DFT results

Crystal	System	Functional	Remark	Result
α-cristobalite SiO2(101) with 4.9 single silanols per nm²	reaction aniline → NHPh* + H* (by N-H scission, opening one of the surface's Si-O bonds), 1.63 nm² cell	r2SCAN+rVV10	-	d_TS(H–O) of the bond formed in the reaction 1.16 angstrom; d_TS(N–Si) of the bond formed in the reaction 1.87 angstrom; d_TS(N–H) of the bond cleaved in the reaction 1.31 angstrom; d_TS(O–Si) of the bond cleaved in the reaction 2.09 angstrom; lower limit on the imaginary-mode wavenumber at the TS 829 1/cm
amorphous HfO2 with 6.7 OH per nm², carrying the product of O-H* + RuO4 → O-RuO3(OH)*	reaction RuO3(OH)* + H2 → RuHO2(OH)2*, 1.19 nm² cell	r2SCAN+rVV10	its electronic state is in doubt; one patch of a glass that a learned potential made; other bonds change too	d_TS(H–O) of the bond formed in the reaction 1.28 angstrom; d_TS(Ru–H) of the bond formed in the reaction 2.03 angstrom; transition-state distance of the cleaved H-H bond 0.97 angstrom; lower limit on the imaginary-mode wavenumber at the TS 1565 1/cm
amorphous Al2O3 film surface with an areal OH density of 7.2/nm²	reaction O-H* + AlMe2(OiPr) → O-AlMe2* + iPrOH (AlMe2(OiPr) = isopropoxodimethylaluminium), 1.11 nm² cell	r2SCAN+rVV10	an unconfirmed saddle; one patch of a glass that a learned potential made; the slab has a lower form	d_TS(H–O) of the bond formed in the reaction 1.18 angstrom; d_TS(Al–O) of the bond formed in the reaction 1.83 angstrom; d_TS(O–H) of the bond cleaved in the reaction 1.25 angstrom; d_TS(Al–O) of the bond cleaved in the reaction 1.82 angstrom; lower limit on the imaginary-mode wavenumber at the TS 278 1/cm
amorphous Si3N4 with surface densities of 4.3 NH2 and 4.3 NH per nm²	reaction CH3O3S* + H2 → MeSO3H + H* at a full inhibitor layer of methanesulfonic acid (bound by MeSO3H + NH2* → CH3SO3* + NH3; 3.4 per nm²), 1.16 nm² cell	r2SCAN+rVV10	one patch of a glass that a learned potential made; the slab has a lower form	d_TS(H–O) of the bond formed in the reaction 1.24 angstrom; d_TS(H–Si) of the bond formed in the reaction 1.67 angstrom; transition-state distance of the cleaved H-H bond 0.95 angstrom; d_TS(O–Si) of the bond cleaved in the reaction 1.91 angstrom; lower limit on the imaginary-mode wavenumber at the TS 667 1/cm; zero-point energy difference between the transition state and the separated reactants 0.14 eV